First-principles data

compound, space group, system, method, remark, result
O_N defect near the Al2O3-on-GaN(0001) interface, -, "3.5 Å into the GaN from interface 2, the N face, (000-1), of GaN against Al2O3, at a site bonded to 4 Ga, Fermi level at the VBM of GaN, against O2 molecules and N2 molecules", HISS, one site in one model; not checked against measurements, ΔH_f (q = +1) -4.65 eV
tetragonal lead(II) titanate, "P4mm, No. 99", Pd_i, r2SCAN meta-GGA, -, "Q_Bader(Pd), q = +2 0.76 e; Q_Bader(Pd), q = +1 0.47 e; Q_Bader(Pd), q = 0 0.13 e"
V_GaH_2 complex near the Al2SiO5/GaN(0001) interface, -, "3.5 Å deep in GaN, interface 1, Ga-face (0001) GaN/Al2SiO5", HSE06 hybrid DFT, one site in one model, "net spin magnetic moment in charge state +4 1 Bohr magnetons; largest atomic Hirshfeld spin population, on N, charge state +4 0.48 Bohr magnetons"
unmodified RuAl (110) surface, -, "ordered monolayer of the amine C10H6F17N (R-NH2 → RNH2*, R = 1H,1H,2H,2H-perfluorodecyl)", r²SCAN+rVV10 on rev-vdW-DF2 geometries, "not checked against measurements; r2SCAN+rVV10's magnetism here may be an artefact; a small difference, which magnifies errors", "ΔE per added molecule (2.28 → 2.66 molecules/nm², ΔE < 0 favorable) -1.4 eV; ΔE per added molecule (2.66 → 3.19 molecules/nm², ΔE < 0 favorable) -2.3 eV"
gaseous TeMe(SiH3), -, name: methyl(silyl)tellurium, binary-encounter-Bethe (BEB) theory on G0W0 levels//ωB97X-D3(BJ), not checked against measurements, peak position of the electron-impact ionization cross section 56 eV
amorphous Ga-Zn oxide (Ga:Zn = 5:1), -, "Ga atom (bonded to 4 O; 3.06 Å from the defect) at an O vacancy holding two H (charge +2; as one H on metal and a hydroxyl; the missing O was bonded to 2 Ga and 1 Zn; nearest metals Ga at 1.8 Å, Ga at 2.1 Å, Zn at 2.5 Å, Ga at 2.9 Å and Ga at 3.1 Å)", LAK on r²SCAN geometries, such values missed their lab check; a learned potential made the glass, ⁷¹Ga quadrupolar coupling constant C_Q -8.4 MHz
h-boron nitride, "P6_3/mmc, No. 194", "B_N-V_N pair, at the measured lattice, charge 0, spin 1/2, about Cs symmetry, nucleus: B with 2 N at 1.44 to 1.47 Å and 1 B at 1.63 Å, 1.63 Å from the atom with the most spin", HSE06 hybrid DFT, in a test radical the isotropic part was over 25% off the all-electron value, isotropic component of the boron-11 hyperfine interaction -12.4 MHz; ¹¹B anisotropic hyperfine constant b (A∥ = a + 2b) 3.16 MHz
"P42/nmc La:HfO2 (12.5% La on the cation sublattice, 3.12% compensating V_O on the O sublattice, dopants filling adjacent (010) cation planes in sequence, indexed in the polar-phase cell)", -, fully relaxed Hf28La4O62 supercell, DFT-LDA, "the same calculation in r2SCAN+rVV10 missed its lab check; the tetragonal cell is distorted, and is tetragonal only on average", "direction-averaged clamped-strain static permittivity 28.9; smallest principal static relative permittivity, strain-clamped 27.1; ε_2^S (static, ε_1^S ≤ ε_2^S ≤ ε_3^S, principal values) 28.0; highest principal static relative permittivity at constant strain 31.7"
aqueous cleavage of the Si-C bond of Si(OH)2-CH2 in the ring Si(OH)2CH2(SiH2CH2) (a cluster model of SiC or SiCO) by HF, -, "microsolvated by 3 extra waters, 1 mol/L etchant, associative route", ωB97M-V/C-PCM//B3LYP-D4, this method missed its lab check, "Gibbs free energy of the reactant complex relative to the separated reactants at 25 °C 21.2 kJ mol⁻¹; relative Gibbs energy of TS1 (Si-F bond forming and H transfer, 25 °C, separated reactants taken as zero) 68.8 kJ mol⁻¹; relative Gibbs energy of the intermediate adduct (25 °C, separated reactants taken as zero) 69.8 kJ mol⁻¹; free energy of the second transition state (Si–C bond breaking, 2 hydrogen transfers) with respect to the isolated reactants at 25 °C 108.1 kJ mol⁻¹; product-complex free energy at 25 °C, referenced to the free reactants -167.5 kJ mol⁻¹"
Si2N2O, -, "recoiling Si atom, sinoite structure, axes c < b < a, bonded to 3 N and 1 O, 200-atom cell at 0 K, kicked along [-1 0.3 -0.33], 23° from pointing at a bonded neighbour, on a line that passes 0.6 Å from the O atom 1.5 Å ahead, one trajectory after a recoil of 32.6 eV", RPBE on r²SCAN geometries, not checked against measurements, trajectory's peak potential energy above that of the defect-free crystal 24.49 eV
monoclinic gallium sesquioxide, -, "N_O-V_Ga pair, Ga site: 4-fold O coordination, mean distance 1.84 Å, O site: 3-fold Ga coordination, mean distance 1.91 Å, net moment 1 μB (q = +3) and 0 μB (q = +2), metastable geometry for q = +2", DD-r²SCAN + one-dimensional multiphonon theory with HSE06 coupling, "one charge is never the lowest (negative U); the same atoms are lower as another defect; it has rearranged away from the named sites; near or past the s-wave limit, so it only shows fast capture; such values missed their lab check badly, and real capture can be far faster", "electron trapping cross-section at 300 K, direct multiphonon mechanism, trap charge +3 before capture 1.2e-13 cm²"
3C-SiC (F-43m) containing 1.5×10²¹ cm⁻³ of substitutional Zn_C (3.12% of the C sublattice), -, "periodically doped with neutral impurities, r2SCAN cell parameters from before doping, excluding SOC", HSE06 on r²SCAN geometries, not checked against measurements; the valence band edge is ill-defined, "calculated E − E_VBM of the second-lowest majority-spin impurity band in the gap, band average 1.37 eV; calculated onset of the second-lowest majority-spin impurity band in the band gap above the VBM 1.19 eV; calculated upper edge of the second-lowest majority-spin in-gap impurity band relative to the VBM 1.51 eV; occupancy of the second-lowest majority-spin band of impurity states in the forbidden gap 100 %; Zn weight of the second-lowest majority-spin in-gap impurity band 26 %; fraction of the second-lowest majority-spin in-gap impurity band localized on the neighbors of Zn 28 %"